Calculated properties

Crystal, Space group, Case, Functional, Remark, Result
a-WO3 with 4.1 OH/nm² (W native oxide model), -, "reaction O-H* + Ru(EtCp)2 → O-Ru(EtCp)* + EtCpH (Ru(EtCp)2 = bis(ethylcyclopentadienyl)ruthenium) at a full inhibitor layer of bis(dimethylamino)dimethylsilane (bound by SiMe2(NMe2)2 + 2 H* → SiC4H13N* + C2H7N; 2.0 per nm²), less one molecule per cell,, 1.46 nm² supercell, gas pressure 10 Pa", transition-state theory on HSE06-D3(BJ)//r2SCAN+rVV10, "not checked against measurements; from a constrained structure, not a true saddle; one patch of a glass that a learned potential made; with estimated vibrations", Arrhenius activation energy of the reaction from the adsorbed state (250 °C) 2.08 eV; log10 of the rate constant of the reaction from the adsorbed state in s⁻¹ (250 °C) -6.9; log10 of the reverse rate constant in s⁻¹ (250 °C) 12.8; log10 of the reaction probability per collision (250 °C) -14.8
clean C54-TiSi2(001), -, "reaction MoCl5 → MoCl4* + Cl* at a full inhibitor layer of acetylacetone (enol) (bound by Hacac → C5H7O2* + H*; 2.6 per nm²), less one molecule per cell,, supercell area of 1.57 nm²", r2SCAN+rVV10, "not checked against measurements; other bonds change too; the inhibitors move aside, over an unknown barrier; the slab has a lower form", reaction energy (from the separated reactants to the adsorbed products) -6.01 eV
aqueous [Zn(C4H5O6)(H2O)4]⁺, -, "octahedral, singlet, ligand bound by 1 alcohol OH and 1 carboxyl O, protonated at alcohol O, carboxyl O and coordinated alcohol O; ligand, in any protonation state: L-tartrate", ωB97M-V/SMD//B3LYP-D4 with 12 explicit outer waters, -, total intrinsic atomic orbital charge on the outer waters 0.36 e
3C-SiC, F-43m, "interstitial Mn, in the lowest form on its migration path", hybrid DFT (HSE06), not checked against measurements, "relaxation volume (charge +2, Fermi level at the valence band top) 12.5 Å³; relaxation volume (charge +2, Fermi level at the conduction band bottom) 11.7 Å³"
pristine Ru(0001), -, "reaction Hf(NO3)4 → HfN4O12* (with its ring open) at a full inhibitor layer of butanethiol (bound by BuSH → C4H9S* + ½ H2; 5.7 per nm²), supercell area of 1.57 nm²", optB88-vdW//r2SCAN+rVV10, "not checked against measurements; an unconfirmed saddle; the inhibitors move aside, over an unknown barrier", transition-state energy (relative to the separated reactants) 1.70 eV
gas-phase reaction Ni(CO)3(SMe2) → Ni(CO)2(SMe2) + CO, -, -, ωB97M(2)//PBE0-D3(BJ), this method missed its lab check, bond dissociation enthalpy at 298 K 144.8 kJ/mol
bare m-HfO2(001) surface, -, "ordered monolayer of the sulfonic acid C8H18O3S (R-SO3H → RSO3* + H*, R = octyl, H* on a surface anion), 3.79 molecules/nm², 1 per cell", rev-vdW-DF2, this kind of calculation missed its lab check; such tilts were far too large, tilt of the tails from the surface normal 48 degrees
fcc Cu Σ3(111)[1-10] symmetrical tilt grain boundary with Hf solute, -, A = 0.66 nm² per solute, DFT (r2SCAN), not checked against measurements, free-surface segregation energy from a substitutional site in bulk Cu (negative if bound) (solute at its most stable site on either fracture surface) -0.11 eV
"bare α-quartz SiO2(0001), closed by siloxane bridges", -, "recoil ejection of O from the surface, kick 25° from the outward normal at a random open azimuth to the O atom, which has 2 O-Si bonds to the surface and is outermost, 1.44 nm² cell at 0 K", DFT (r2SCAN), not checked against measurements, frozen-atom removal energy (to take neutral O far away with every atom frozen) 9.03 eV
am-InGaZnO4, -, "Ga atom (bonded to 4 O; 3.02 Å from the defect) at an O vacancy holding one H (charge -1; as H on metal; the missing O was bonded to 3 In and 1 Zn; nearest metals In at 2.1 Å, Zn at 2.3 Å, In at 2.5 Å, In at 2.8 Å and Ga at 3.0 Å)", DFT (r2SCAN), "not checked against measurements; a learned potential made the glass; it may ionize in a larger cell; metals trap two of the electrons, and in HSE06 such forms are almost never as stable as charge +1; includes a lasting rearrangement of the glass; without the cell's charged background, about 0.2 eV higher per unit of positive charge; with the core hole its sign may differ", initial-state Ga 1s binding-energy shift (relative to its element's mean in the defect-free film) 0.12 eV; initial-state Ga 1s binding-energy shift (relative to the same atom without the defect) 0.16 eV
gaseous PMe2(SMe), -, name: (methanethiolato)dimethylphosphine, B2GP-PLYP-D3(BJ)//ωB97X-D3(BJ), not checked against measurements, vertical ionization energy 8.45 eV; adiabatic ionization energy 7.64 eV
an extra Co atom in amorphous HfO2, -, "charge +1, Fermi level at mid-gap, mean over cells' lowest sites", r2SCAN+rVV10 on r2SCAN geometries, not checked against measurements; a learned potential made the glass, solution energy (against bulk Co) 0.92 eV; solution energy (against a free Co atom) -3.97 eV
beta-Ga2O3, -, "Ti-vacancy pair (TiGa–VGa), charge 0, spin 1, on the Ga site with 4 O at a mean 1.84 Å and the Ga site with 4 O at a mean 1.84 Å, about C2h symmetry, nucleus: Ga with 4 O at 1.83 to 1.86 Å, 4.28 Å from the atom with the most spin, mean of 2 alike", r2SCAN on HSE06 geometries, -, quadrupole coupling eQVzz/h of ⁶⁹Ga 15.0 MHz; net spin on the atom (in its Voronoi cell) 0.000 electrons
Ir2 cluster on H-terminated Si(110) (one H per top Si atom), -, "most stable isomer identified, with any surface reaction", rev-vdW-DF2, "the same calculation in r2SCAN+rVV10 missed its lab check; it reacts with the surface, and a lower structure may well be missing", binding energy per atom against isolated adatoms (positive if bound) 0.77 eV; energy per atom relative to the bulk metal 1.33 eV; binding energy per atom against free atoms (positive if bound) 6.38 eV
cluster of 4 W atoms on a MoTe2 monolayer, -, most stable horizontal arrangement, r2SCAN+rVV10, -, shortest W-W distance within the cluster 2.32 Å; shortest distance to a surface Te atom 2.66 Å; net Bader charge on the cluster 0.61 e; net Hirshfeld spin moment on the cluster 0.8 μB; adhesion energy against the free cluster frozen in this shape (positive if bound) 3.53 eV
V-Al compound VAl3, I4/mmm, "(101) face, outer planes as cut: Al/Al/V/Al at depths of 0.0/0.9/1.7/2.6 Å, axes: 3.8 × 3.8 × 8.3 Å", RPBE//rev-vdW-DF2, not checked against measurements, work function 3.72 eV
La3Pd5Si (lanthanum palladium silicide), Imma, "at the r2SCAN equilibrium geometry, lattice constants ordered a < c < b", r2SCAN + Boltzmann transport with a constant mean free path, this method missed its lab check, ordinary weak-field Hall coefficient at 295 K (negative if electron-like) (field along a) -8.71 ×10⁻¹⁰ m³/C; ordinary weak-field Hall coefficient at 295 K (negative if electron-like) (field along b) -2.78 ×10⁻¹⁰ m³/C; ordinary weak-field Hall coefficient at 295 K (negative if electron-like) (field along c) -3.77 ×10⁻¹⁰ m³/C; ordinary weak-field Hall coefficient at 295 K (negative if electron-like) (averaged over directions) -5.08 ×10⁻¹⁰ m³/C
an O vacancy near the interface of amorphous SiO2 on amorphous InGaZnO4 (model 2), -, "5.4 Å into the amorphous SiO2 from interface 1, total charge +1, reaction: Si-H-Si → Si-Si + H on a nearby anion", r2SCAN + harmonic transition-state theory, one path at one site in one model; only H's modes are counted; no tunnelling; not checked against measurements, "kinetic isotope effect on the forward rate, hydrogen over deuterium (at 125 °C) 2.1; kinetic isotope effect on the forward rate, hydrogen over deuterium (at 400 °C) 1.7"
MoO2(acac)2/H2 thermal ALD process for Mo on Mo(110), -, "doses: 10 Pa for 2 s then 100 Pa for 10 s, with 5 s purges, acac: acetylacetonate", a mean-field microkinetic model on optB88-vdW//rev-vdW-DF2 (worse than guessing on published processes), "this model missed its lab check; the model has no sink for the precursor's carbon, so any that stays limits growth; no growth of Mo, with solid C favoured; that may be false, as this functional puts deposition too far uphill; not yet steady", net Mo growth per cycle (400 °C) 0.0065 atoms/nm²
an O vacancy with added F near the interface of Si4O5N2 on Si(001), -, 0.3 Å into the amorphous Si4O5N2 from interface 1, DFT (r2SCAN), one site in one model; its depth differs with its charge; not checked against measurements, binding energy (positive if bound) relative to interstitial F 4.7 Å into the amorphous Si4O5N2 (Fermi level at the VBM of Si) 1.24 eV
interstitial H in amorphous In-Zn-O with an In/Zn atomic ratio of 1/2, -, "sample #6, 156 atoms", HSE06 + transition-state theory with r2SCAN prefactors, "a learned potential made the glass; the activation energy is too high, to judge by measurements", "activation energy of the defect's diffusivity (charge +1, 100 to 400 °C) 1.25 eV; log10 of the diffusivity's Arrhenius prefactor in cm²/s (charge +1, 100 to 400 °C) -0.6"
"MeNH2 adsorbed on bare NiSi(010), in the setting Pnma, whose b is the shortest axis", -, "coverage 0.89 per nm², intact", rev-vdW-DF2, "the thin slab distorts; the surface is metastable, as it has a lower form", shortest bond from adsorbate N to surface Si 1.96 Å
the gas-phase dissociative electron attachment e⁻ + AlH3(NHMe2) → AlH2(NHMe2)⁻ + H, -, -, CCSD(T)//ωB97X-D3(BJ), not checked against measurements, thermochemical threshold energy at 0 K 3.44 eV
surface reaction CHNH2* → CNH2* + H* on the Si-terminated IrSi(011) surface (axes b < a < c), -, -, rev-vdW-DF2, not checked against measurements, reaction energy (each species adsorbed separately) 0.20 eV
AlN (aluminum nitride), -, "Li-Ti pair (LiAl–TiAl), lowest-energy structure taken separately for each charge", DD-r2SCAN, not checked against measurements, "lowest principal value of the elastic dipole (positive if it expands the crystal) (charge -1, Fermi level at the valence band top) -3.4 eV; middle principal value of the elastic dipole (positive if it expands the crystal) (charge -1, Fermi level at the valence band top) 12.6 eV; highest principal value of the elastic dipole (positive if it expands the crystal) (charge -1, Fermi level at the valence band top) 14.4 eV"
W-doped polar orthorhombic (Pca2_1) HfO2 with W on 12.5% of the cation sites and compensating vacancies on 6.25% of the cation sites, -, "stress-free, one SQS (Hf26W4O64), homogeneous switching, polar layers become spacers and spacers become polar", DFT (LDA), not checked against measurements, "switching barrier 77.8 meV per formula unit; energy of the reversed state relative to the start, with the dopants left in place -1.3 meV per formula unit; spontaneous polarization (half the charge switched along c) 52.4 μC/cm²"
wurtzite AlN(0001) film sandwiched between Hf-terminated HfN(111) electrodes under short-circuit conditions, -, "single-domain slab with 8 cation planes, HfN in the NaCl structure strained to fit it, atomically abrupt interfaces", PBEsol in Quantum ESPRESSO on r2SCAN+rVV10 geometries, the same calculation in HSE06 missed its lab check, electron barrier (interface that the polarization points away from) 0.35 eV; electron barrier (interface that the polarization points toward) 1.88 eV; hole barrier (interface that the polarization points away from) 3.89 eV; hole barrier (interface that the polarization points toward) 2.36 eV
3R-MoS2, -, Mo-site Na (NaMo), r2SCAN+rVV10, this charge state isn't settled, Bader charge of the Na atom (defect charge -1) 0.81 e
wurtzite GaN with Zn on 16.7% of the cation sites and Si on 16.7% of the cation sites, -, "(0001) film at +2% biaxial strain, one quasi-random Ga32Zn8Si8N48 cell, single domain", r2SCAN+rVV10, not checked against measurements, "piezoelectric constant e33 1.00 C/m²; piezoelectric constant e31 -0.21 C/m²; piezoelectric constant e15 -0.18 C/m²; piezoelectric constant e31,f of a clamped film -0.47 C/m²"
amorphous oxide with a metal composition of In:Ga:Zn = 2:3:1, -, "Ga atom (bonded to 5 O; 2.59 Å from the defect) at interstitial H (charge +1; as a hydroxyl; nearest metals Ga at 2.6 Å, Zn at 2.6 Å, Ga at 2.6 Å, Ga at 2.9 Å and Ga at 3.3 Å)", DFT (r2SCAN), such values missed their lab check; a learned potential made the glass, quadrupole coupling C_Q of ⁷¹Ga -14.2 MHz; field-gradient asymmetry η 0.76
the reaction Al(C2H5)3Cl* → Al(C2H5)3* + Cl* on Al-terminated Al3Ta(110), -, -, RPBE//rev-vdW-DF2, "the barrier may be too low, as DFT didn't follow the whole path", activation barrier from the adsorbed reactant 0.41 eV
gaseous VOF3, -, name: trifluorooxovanadium, ωB97X-D3(BJ), -, zero-point energy 0.305 eV; lowest harmonic wavenumber 207 cm-1; highest harmonic wavenumber 1200 cm-1